Computed values

Task: estimate the r2SCAN+rVV10 result for orthorhombic Pb₅Cu₂(CO₃)(SO₄)₃(OH)₆ [Pmn2₁].
Answer: formation energy -1.39 eV atom⁻¹

Q: What does r²SCAN give for monoclinic BaSO₃ (barium sulfite) [P2₁/m]?
A: The energy above hull (E_hull) is 86 meV/atom, the E_coh is 5.07 eV atom⁻¹ and the ρ_calc is 4.41 g/cm3.
Experimentally, it has a density of 4.44 g/cm³.

Task: estimate the r²SCAN result for AuP3 [Pmmn].
Answer: plasma frequency 2.17 eV, Fermi velocity vF (rms) 4.07 ×10⁵ m/s, ρλ 46.1 ×10⁻¹⁶ Ω m², ωp,min 1.79 eV, max. plasma freq. 2.77 eV and ρλ along the most favorable axis 30.1 ×10⁻¹⁶ Ω m²

Q: What does r²SCAN give for tetragonal La₂ScAg [P4mm]?
A: The formation energy is -0.10 eV atom⁻¹.